Calculated properties

Compound; Space group; Method; Result
BaMo6Te6; P-6; HSE06; calculated Eg^SOC 0.00 eV
Zr6PtBi; Pm-3; r2SCAN; "second-order elastic constant C11 226 GPa; second-order elastic constant C12 65.0 GPa; second-order elastic constant C44 45.2 GPa"
RhIrZn4Si2; P-6m2; r2SCAN; "Rh 4d contribution to N(EF) in states per eV per Rh atom 0.20; Ir 5d contribution to N(EF) in states per eV per Ir atom 0.20; Zn 3d contribution to N(EF) in states per eV per Zn atom 0.007; Si 3p contribution to N(EF) in states per eV per Si atom 0.26"
SrPdGe; P2_13; r2SCAN; K0 68 GPa
Zr5GaSn3; P63/mcm; r2SCAN; "average QTAIM charge of Zr 1.16 e; average QTAIM charge of Ga -1.19 e; average QTAIM charge of Sn -1.53 e"
LiTlUBr6; P-31c; r²SCAN+U shifted to the HSE06 gap; "refractive index extrapolated to infinite wavelength 1.86; ε∞ 3.46; 589 nm refractive index 1.92; optical birefringence (λ → ∞) 0.002; birefringence value (Δn) at λ = 589 nm 0.002; Vd 19"
cubic antiperovskite Ca3BiN; -; r2SCAN; "electron occupation of the 6s subshell per bismuth atom 1.8; mean energy of the filled bismuth 6s states measured from the valence band edge -10.52 eV; electron occupation of the 6p subshell per bismuth atom 4.9; mean energy of the filled bismuth 6p states measured from the valence band edge -2.00 eV; electron occupation of the 2p subshell per nitrogen atom 4.9; mean energy of the filled nitrogen 2p states measured from the valence band edge -1.66 eV"
InCrSbO6; P42nm; r²SCAN+U; average electron effective mass 7.60 mₑ
ZnNiF5; C2/c; r²SCAN+U; "abs(CQ) for Ni 37.3 MHz; highest zero-field quadrupole resonance frequency of the Ni nuclei 18.7 MHz"
C14H10O2N4; P-1; HSE06; "calculated minimum direct band gap 4.12 eV; calculated Eg^SOC 3.98 eV"
LaMgPtAl; Cmc2_1; r2SCAN; "electron occupation of the 3p subshell per aluminum atom 2.5; band center ε_3p − EF of occupied Al states -2.46 eV"
Ni7Sb3; C2/m; r2SCAN; "intensity reflection coefficient at 450 nm 45 %; intensity reflection coefficient at 550 nm 54 %; intensity reflection coefficient at 633 nm 59 %; intensity reflection coefficient at 650 nm 60 %"
CuMgP2O7; P2_1/c; r²SCAN shifted to the HSE06 gap; "optical absorption edge at 1 μm⁻¹ (direct transitions only) 4.32 eV; calculated absorption onset relative to the band gap 0.03 eV; optical absorption edge at 10 μm⁻¹ (direct transitions only) 4.51 eV; optical absorption coefficient for vertical transitions at a wavelength of 589 nm 0.00 per μm; photovoltaic efficiency limit of a 0.5 μm film from direct optical transitions 0.0 %"
Ca5FeO6; C2/m; r²SCAN+U; "electron DOS effective mass 1.8 mₑ; CB effective density of states at 300 K 6e+19 per cm³; energy offset of the next same-spin conduction band 0.32 eV; hole effective mass mp* 28 mₑ; density-of-states mass md* for holes 18 mₑ; valence band effective density of states Nv at 300 K 1.9e+21 per cm³"
CePdZn; P-62m; r2SCAN; density of states at the Fermi level 1.00 per eV per atom
Sb2O2(Se2O5)(SeO3)2; Pc; r2SCAN; average electron effective mass 1.60 mₑ